DFT results

- Ta3Nb4VC6N2 (Cm): DFT-PBE (remark: doubtful: it includes the strain energy of another functional's geometry) alloy formation enthalpy from the Cm parent compounds Ta3Nb4VN8 and Ta3Nb4VC8 -9.765 meV atom⁻¹